First-principles data

LiMn3Br8 (space group R-3m, no. 166) by r2SCAN+U+rVV10 (remark: elastically unstable) => density 4.35 g/cm³
SrTa2F11 (space group Ibam, no. 72) by r2SCAN => density 5.09 g/cm³
AgVO2F2 (space group P21/m, no. 11) by r2SCAN => density 4.84 g/cm³
Cs2UW3O12 (space group P2/m, no. 10) by r2SCAN+U => density 7.01 g/cm³